Computed values

A 2D sheet of ordered W0.5Mo0.5Te2 in Pmmn (layer number N = 1) was studied in rev-vdW-DF2, where its mean distance to the closest neighbouring atom equals 2.730 Å, its thickness between the outermost atoms equals 3.635 Å, its lattice parameter along the a axis equals 3.532 Å and its unit-cell parameter b equals 6.119 Å.

SnGa2Ag9 in P-3m1 was studied in MS2, where its density of states N(E) averaged over approximately EF ± 0.4 eV equals 0.313 states/eV per atom.

Within MACE-MPA-0 (machine-learned potential), TaTiSi4 in Amm2 is found to have a volume of 14.5 A^3/atom.

A 2D sheet of orthorhombic MoO3 (layer number N = 1) was studied in r2SCAN+rVV10, where its ionisation energy equals 8.87 eV. As measured, MoO3 (Pnma) has an ionisation energy of 9.5 eV.

The (10-10) face of NbTa2N3 in P-62m (film thickness 9.0 Å) was studied in PET-OMat-S (machine-learned potential), where its E_surf equals 2.81 J/m2.

Within PBE+D3(BJ), a 2D sheet of ordered Sn0.5Ge0.5Se2 in P2/m (layer number N = 1) is found to have an ionisation energy of 5.72 eV.

Pb substituting for Bi (Pb(Bi)) in BiZn in Pbca (12.5% Pb-doped) was studied in r2SCAN, where its density of states N(E) averaged over approximately EF ± 0.4 eV equals 0.236 states/eV per atom.

Neutral O in an interstitial position (O(i)) in AlGa2In3As6 in Cm (vs. pure elements, 36 atoms/cell) was studied in PBE, where its defect formation energy equals -1.69 eV.

Within r2SCAN+rVV10, a neutral Ag-site vacancy (V(Ag)) in γ-CuTi-type AgZr (supercell of 32 atoms) is found to have a density of states N(E) averaged over approximately EF ± 0.4 eV of 0.546 states/eV per atom.

The (11-20) face of TaSi3C4 in P3m1 (film thickness 6.3 Å) was studied in PBEsol, where its ionisation energy equals 4.65 eV.

N substituting for O (4-fold site) in Na2Zn2O3 in P43212 (1 in 12) was studied in r2SCAN, where its lattice parameter along the a axis equals 6.181 Å, its unit cell dimension c equals 9.356 Å, its mean distance between the dopant and its 2 nearest neighbours equals 1.913 Å and its ΔV_atom/V_atom equals 0.568 %.

The (110) face of zinc-blende AlP in F-43m (film thickness 17.5 Å) was studied in PBE, where its electron affinity equals 4.52 eV.